First-principles data

r2SCAN+rVV10 gives K2LiAlAs2 (P-4m2) a volume of 24 Å3/atom.

r2SCAN+rVV10 gives HfO12Pb2PtSn2 (P2/c) a volume of 12 Å3/atom.

G0W0 with the Bethe-Salpeter equation (from r2SCAN) predicts that H4LiY (Pban) (remark: estimated for the indirect exciton, with the direct one at 4.11 eV) has a theoretical optical bandgap at the G0W0/BSE level of 3.71 eV.

r2SCAN+U predicts that the (111) surface plane of tungsten dioxide (Pbcn) has a surface energy of 1.5 J/m².

the study of a defect (r2SCAN+rVV10, against HSE06's band edges, with one trapped carrier's self-interaction removed) predicts that Be_Al in AlBr2Cl4Rh (P-1) has an impurity formation energy for a Fermi level at the center of the band gap of 1.56 eV.

r²SCAN gives C3Ca3Eu2P2 (Pnma) a ΔEf of -0.8 eV atom⁻¹.

HSE06 predicts that arsenic dioxide (P21) has a theoretical band gap of 5.3 eV.

HSE06 predicts that CaCu2HfO4 (Pnnm) has a theoretical minimum direct energy gap of 3.99 eV and a theoretical band gap with SOC of 3.79 eV.

r2SCAN+rVV10 gives ordered BaZr0.75Ti0.25O3 (Im-3m) a ΔEf of -3.6 eV atom⁻¹.

r²SCAN predicts that Sb2Sc3Te2Tl (R-3m) has a volume of 28 Å3/atom.

r²SCAN predicts that the (100) surface plane of B2Co3Mn (Fmm2) has a surface energy of 2.7 J/m².

HSE06 gives Y2Se3 (Pnma) a theoretical band gap of 1.1 eV.